o-HfO2 (Pca2₁, polar), (101) film, +2% epitaxial strain
functional: r2SCAN+rVV10
remark: not checked against measurements
mean static relative permittivity at constant strain: 23.1
κ along the surface normal of the film (static, fixed strain): 20.4
mean electronic dielectric constant: 4.73
static dielectric tensor component ε_11 at fixed strain, with 1 along the long axis a: 19.6
clamped static relative permittivity along b: 26.3
ε_cc(0) at fixed strain, c being the polar axis: 23.4

dissociation of adsorbed CH3C(CH)CH3 into adsorbed CH3C(C)CH3 and H on Ru(10-15)
functional: rev-vdW-DF2
remark: this method missed its lab check
activation energy (E_a) relative to the adsorbed reactant state: 0.29 eV